DFT results

PBEsol ΔSCF on r²SCAN+rVV10 geometries run on clean m-HfO2(-111), surface O atom (bonded to 2 Hf, and to C of the adsorbate; 0.1 Å above the adsorbate-free surface's top heavy atom) beside intact adsorbed W(CO)6, coverage 0.76 per nm² (remark: its lab check passed, but had no case like this) finished: O 1s core ionization energy (relative to the vacuum level of the surface with no adsorbate, calibrated using one experimental peak) = 536.84 eV, oxygen 1s core-electron binding energy shift (ΔCEBE) from the same level in the substrate = 1.19 eV
PBEsol ΔSCF on r²SCAN+rVV10 geometries run on α-cristobalite SiO2(101) surface with 4.9 single silanol groups per nm², O atom (in C4H10AlO3; bonded to H and O; donating an H bond to O) of the adsorbed product of the step O-AlEt2* + O3 → O-AlEt(CH2CH2-OOOH)* (earlier: AlEt3 monomer binds at O-H and loses Et as C2H6), coverage 0.61 per nm² (remark: its lab check passed, but had no case like this; the product may have lower forms; less sure, as electrons probably drifted into a level that the hole pulls down) finished: O 1s core ionization energy (relative to the vacuum level of the surface with no adsorbate, calibrated using one experimental peak) = 538.87 eV, oxygen 1s core-electron binding energy shift (ΔCEBE) from the same level in the substrate = 0.93 eV